Computed values

formula; space group; case; functional; remark; result
ordered Hf₀.₅Zr₀.₅S₂; P2/m; -3% [010] uniaxial strain; CAM-B3LYP; -; calculated Eg 4.12 eV
sodium zinc antimonide; P6₃mc; -; PET-OMat-S (machine-learned potential); -; "C44 29.87 GPa; Hill-averaged Poisson ratio 0.246; polycrystalline longitudinal sound velocity 3.885 km s⁻¹; S-wave velocity of the polycrystalline material 2.256 km s⁻¹; elastic Debye temperature θD 260.8 K"
Cu4SnGeS6; Cm; -; hybrid DFT (HSE06); -; calculated Eg (direct) 0.717 eV
YGaSe2; R-3m; -; TASK; -; hole eff. mass (directional harmonic avg.) 0.228 m0
AuO; I4₁/a; -; PET-OMAD-S (machine-learned potential); -; V/N 13.9 Å³ per atom
L12-ordered CuAu₃; -; -3% [111] uniaxial strain; hybrid DFT (HSE06); -; frequency of the lowest Γ-point optical mode (negative values denote imaginary frequencies) 80.56 cm-1
Al₃NiPtPdZr₃; P6̄; -; MACE-MPA-0 (machine-learned potential); -; V/N 17.3 Å³ per atom
Al₄GaN₂P₃; I4̄m2; biaxially strained by -1.6% in the (001) plane; SG4; -; "strain energy Es 3.834 meV per atom; average in-plane stress (tensile positive) -2.449 GPa"
VMoF6; R-3; +0.75% uniaxial strain along [11-20]; DFT-PBEsol; without LO-TO splitting; ω_max(Γ) 503 cm-1
Sn₂SiGe₃; Cm; -; r²SCAN+SOC; -; V/N 26.1 Å³ per atom
ZnCuRhMg; Pmmm; -; DFT-PBEsol; -; "DOS near EF (about ±0.2 eV) 0.276 states/eV per atom; mean Fermi velocity ⟨vF⟩ 6.637 10⁵ m/s; modulus of rigidity (Hill average) 60.01 GPa; Young's modulus E in the Hill approximation 156.7 GPa; isotropically averaged Drude plasma energy 5.552 eV; bulk resistivity × MFP, directional mean 12.47 10⁻¹⁶ Ω m²"
AlGa₂N₃; P6₃mc; -; hybrid DFT (HSE06); -; V/N 11.0 Å³ per atom